First-principles data

The band of the Si-O stretch of OH bonded to Si (mixed with the bend of OH bonded to Si; motion of the slab's own bonds; the lower in wavenumber of 2 such; one mode per cell) at the reacting site after the step O-H* + HfCp2Cl2 → O-Hf(C5H5)2Cl* + HCl on α-cristobalite SiO2(101) surface with 4.9 single silanol groups per nm² (in-plane cell area of 1.6 nm²) was studied in PBEsol (remark: not checked against measurements; the product may have lower forms; rough, from few k-points), where its infrared intensity (per cell, summed over both in-plane directions) equals 43 km/mol.